We ran ωB97M-V/SMD//B3LYP-D4 on the aqueous cleavage of the Si-O bond of Si(CH3)2(OH)-OSi(OH)3 (a cluster model of a low-k organosilicate) by HF2⁻ (3 further explicit waters, etchant at 1 mol/L, direct path with no adduct) (remark: this method missed its lab check) and found that its ΔE_elec of the reactant complex vs. separated reactants is -73.9 kJ mol⁻¹, its electronic energy of the transition state relative to the separated reactants (Si-F forms, Si-O breaks and H transfer) is 19.2 kJ/mol and its ΔE_elec of the product complex vs. separated reactants is -69.0 kJ mol⁻¹.

We ran ωB97M-V/SMD//B3LYP-D4 on the aqueous cleavage of the Si-N bond of Si(NH2)3-N(SiH3)2 (a cluster model of silicon nitride) by acetic acid (microsolvated by 3 extra waters, 1 mol/L etchant, associative route) (remark: this method missed its lab check) and found that its ΔE_elec of the reactant complex vs. separated reactants is -50.2 kJ mol⁻¹, its Eel(TS1, Si-O formation) − Eel(separated reactants) is -17.0 kJ mol⁻¹, its electronic energy of INT1 (adduct) relative to the isolated reactants is -58.1 kJ mol⁻¹, its ΔE_elec of transition state TS2 (3-fold H transfer) vs. separated reactants is -12.4 kJ mol⁻¹, its electronic energy of the second intermediate (adduct) relative to the isolated reactants is -124.1 kJ mol⁻¹ and its electronic energy of transition state 3, where the silicon–oxygen bond forms, relative to infinitely separated reactants is -76.5 kJ mol⁻¹.

When the aqueous cleavage of the Si-H bond of SiH(SiH3)2-H (a cluster model of silicon) by water (2 further explicit waters, in pure water, direct path with no adduct) is calculated with ωB97M-V/SMD//B3LYP-D4 (remark: this method missed its lab check), the ΔE_elec of the reactant complex vs. separated reactants is -18.5 kJ mol⁻¹, the electronic energy of the transition state relative to the separated reactants (Si-O forms, Si-H breaks and 3 H transfers) is 100.2 kJ/mol and the ΔE_elec of the product complex vs. separated reactants is -49.6 kJ mol⁻¹.

When the Si(NH2)2(OH)-OSiH3 + HF2⁻ reaction in water (Si–O cleavage, silicon oxynitride cluster model) (microsolvated by 3 extra waters, 1 mol/L etchant, associative route) is calculated with ωB97M-V/SMD//B3LYP-D4 (remark: this method missed its lab check), the ΔE_elec of the reactant complex vs. separated reactants is -52.1 kJ mol⁻¹, the Eel(TS1, Si-F formation) − Eel(separated reactants) is -35.9 kJ mol⁻¹, the electronic energy of INT1 (adduct) relative to the isolated reactants is -110.9 kJ mol⁻¹, the relative electronic energy of TS2 (Si–O bond forming, separated reactants = 0) is -45.7 kJ mol⁻¹, the electronic energy of the second intermediate (adduct) relative to the isolated reactants is -56.6 kJ mol⁻¹ and the ΔE‡ of TS3 for 2 H transfers, measured from the separated reactants is -48.6 kJ mol⁻¹.

We ran ωB97M-V/SMD//B3LYP-D4 on the aqueous cleavage of the Si-O bond of Si(OH)3-OC2H5 (a cluster model of deposited SiO2) by HF2⁻ (microsolvated by 3 extra waters, 1 mol/L etchant, associative route) (remark: this method missed its lab check) and found that its ΔE_elec of the reactant complex vs. separated reactants is -60.3 kJ mol⁻¹, its ΔEel(separated reactants → TS1, Si–F formation + H transfer) is -25.9 kJ mol⁻¹, its electronic energy of INT1 (adduct) relative to the isolated reactants is -44.3 kJ mol⁻¹, its ΔE_elec of transition state TS2 (2-fold H transfer) vs. separated reactants is -33.3 kJ mol⁻¹, its electronic energy of the second intermediate (adduct) relative to the isolated reactants is -55.3 kJ mol⁻¹ and its ΔE(TS3, Si–O cleavage) relative to isolated reactants is -47.5 kJ mol⁻¹.

We ran ωB97M-V/SMD//B3LYP-D4 on the aqueous cleavage of the Si-Si bond of SiH(SiH3)2-SiH3 (a cluster model of silicon) by H3PO4 (3 further explicit waters, etchant at 1 mol/L, direct path with no adduct) (remark: this method missed its lab check) and found that its ΔE_elec of the reactant complex vs. separated reactants is -28.8 kJ mol⁻¹, its electronic energy of the transition state relative to the separated reactants (Si-O forms, Si-Si breaks and 2 H transfers) is 88.4 kJ/mol and its ΔE_elec of the product complex vs. separated reactants is -84.2 kJ mol⁻¹.

We ran ωB97M-V/SMD//B3LYP-D4 on the aqueous cleavage of the Si-O bond of Si(CH2Cl)(OH)2-OSiH3 (a cluster model of a low-k film or a silane's monolayer) by F⁻ (microsolvated by 3 extra waters, 1 mol/L etchant, associative route) (remark: this method missed its lab check) and found that its ΔE_elec of the reactant complex vs. separated reactants is -62.6 kJ mol⁻¹, its Eel(TS1, Si-F formation) − Eel(separated reactants) is -42.2 kJ mol⁻¹, its electronic energy change on forming the intermediate adduct from the isolated reactants is -51.9 kJ mol⁻¹, its ΔE_elec of the Si–O bond-breaking transition state TS2 vs. separated reactants is -18.9 kJ mol⁻¹ and its ΔE_elec of the product complex vs. separated reactants is -39.5 kJ mol⁻¹.

When the aqueous cleavage of the Si-C bond of Si(OH)3-CH2NH2 (a cluster model of a low-k film, as made or after a plasma) by F⁻ (microsolvated by 3 extra waters, 1 mol/L etchant, associative route) is calculated with ωB97M-V/SMD//B3LYP-D4 (remark: this method missed its lab check), the ΔE_elec of the reactant complex vs. separated reactants is -74.9 kJ mol⁻¹, the Eel(TS1, Si-F formation) − Eel(separated reactants) is -11.9 kJ mol⁻¹, the electronic energy change on forming the intermediate adduct from the isolated reactants is -23.0 kJ mol⁻¹, the electronic energy of TS2 (Si-C bond cleavage and H transfer) relative to the separated reactants is 42.3 kJ mol⁻¹ and the ΔE_elec of the product complex vs. separated reactants is -153.7 kJ mol⁻¹.

We ran ωB97M-V/SMD//B3LYP-D4 on AcOOH oxidation in aqueous medium of the Ge–Si bond in a cluster mimicking SiGe beneath a native oxide film (Ge(OSiH3)2(SiH3)-SiH3) (3 more waters included explicitly, 1 mol dm⁻³ etchant, oxidation proceeds stepwise) (remark: this method missed its lab check) and found that its ΔE_elec of the reactant complex vs. separated reactants is -44.7 kJ mol⁻¹, its electronic energy of the first saddle point (Ge–O bond making with 3 H transfers) relative to the separated-reactant asymptote is 6.1 kJ mol⁻¹, its electronic energy of INT1 (adduct) relative to the isolated reactants is -8.6 kJ mol⁻¹, its electronic energy of the second transition state relative to the separated reactants (Si-O forms and Ge-O breaks) is 12.3 kJ/mol, its electronic energy of the second intermediate relative to the separated reactants (with the bond whole) is -0.4 kJ/mol and its electronic energy of the third transition state relative to the separated reactants (Ge-O forms, Ge-Si breaks, O-O breaks and H transfer) is 16.3 kJ/mol.

We ran ωB97M-V/SMD//B3LYP-D4 on the reaction of Si(OSiH3)3–OH (model compound for SiO2) with HF and the H3O⁺ ion that cleaves the Si–O linkage in water (3 extra explicit H2O, [preassociated etchant] = 1 M, associative mechanism) (remark: this method missed its lab check) and found that its ΔE_elec of the reactant complex vs. separated reactants is -41.6 kJ mol⁻¹, its electronic energy of the first saddle point (Si–F bond making with 2 H transfers) relative to the separated-reactant asymptote is -5.7 kJ mol⁻¹, its electronic energy of INT1 (adduct) relative to the isolated reactants is -29.6 kJ mol⁻¹, its electronic energy of the second saddle point (H transfer) relative to the separated-reactant asymptote is -28.1 kJ mol⁻¹, its electronic energy of the second intermediate (adduct) relative to the isolated reactants is -50.7 kJ mol⁻¹ and its ΔE(TS3, Si–O cleavage) relative to isolated reactants is -37.2 kJ mol⁻¹.

We ran ωB97M-V/SMD//B3LYP-D4 on Si–O scission by 2 HF(aq) in the Si(OSiH3)(OH)2-OSiH3 cluster representing SiO2 (3 extra explicit H2O, [preassociated etchant] = 1 M, associative mechanism) (remark: this method missed its lab check) and found that its ΔE_elec of the reactant complex vs. separated reactants is -36.8 kJ mol⁻¹, its ΔEel(separated reactants → TS1, Si–F formation + H transfer) is -18.9 kJ mol⁻¹, its electronic energy of INT1 (adduct) relative to the isolated reactants is -35.1 kJ mol⁻¹, its electronic energy of the second saddle point (H transfer) relative to the separated-reactant asymptote is -31.9 kJ mol⁻¹, its electronic energy of the second intermediate (adduct) relative to the isolated reactants is -34.6 kJ mol⁻¹ and its ΔE(TS3, Si–O cleavage) relative to isolated reactants is -30.1 kJ mol⁻¹.

When the reaction of HF with Ge(OH)3–OSi(OH)3 (model compound for oxidized SiGe) that cleaves the Ge–O linkage in aqueous solution (microsolvated by 3 extra waters, 1 mol/L etchant, associative route) is calculated with ωB97M-V/SMD//B3LYP-D4 (remark: this method missed its lab check), the ΔE_elec of the reactant complex vs. separated reactants is -57.5 kJ mol⁻¹, the Eel(TS1, Ge-F formation) − Eel(separated reactants) is -40.6 kJ mol⁻¹, the electronic energy of INT1 (adduct) relative to the isolated reactants is -65.5 kJ mol⁻¹, the electronic energy of the second saddle point (H transfer) relative to the separated-reactant asymptote is -51.0 kJ mol⁻¹, the electronic energy of the second intermediate (adduct) relative to the isolated reactants is -54.9 kJ mol⁻¹ and the ΔE(TS3, Ge–O cleavage) relative to isolated reactants is -47.3 kJ mol⁻¹.